[HSE06] m-HfO2, defect pair of a scandium substitutional on hafnium and a fluorine substitutional on oxygen, charge -1, spin 1/2, on the O site with 3 Hf at a mean 2.08 Å, about C1 symmetry, nucleus: Hf with 6 O at 2.07 to 2.28 Å and 1 F at 2.19 Å, with the most spin: net spin on the atom (in its Voronoi cell) = 0.278 electrons, net s spin on the atom (in its PAW sphere) = 0.002 electrons, net p spin on the atom (in its PAW sphere) = 0.003 electrons, net d spin on the atom (in its PAW sphere) = 0.244 electrons
[r2SCAN on HSE06 geometries] Si, defect pair of tellurium at a substitutional site and carbon at a substitutional site, charge +1, spin 1/2, about C3v symmetry, nucleus: Si with 4 Si at 2.34 to 2.41 Å, 3.76 Å from the atom with the most spin, mean of 6 alike (remark: sensitive to the k-mesh): net spin on the atom (in its Voronoi cell) = 0.010 electrons
[HSE06] 4H-SiC, mercury substitutional on silicon, 4H polytype, charge +1, spin 3/2, on the hexagonal site of Si, about C3v symmetry, nucleus: Si with 4 C at 1.86 to 1.88 Å, 1.86 Å from the atom with the most spin, mean of 3 alike, the higher in isotropic coupling's size of 2 such: net spin on the atom (in its Voronoi cell) = 0.009 electrons, net s spin on the atom (in its PAW sphere) = -0.002 electrons, net p spin on the atom (in its PAW sphere) = -0.004 electrons, net d spin on the atom (in its PAW sphere) = 0.009 electrons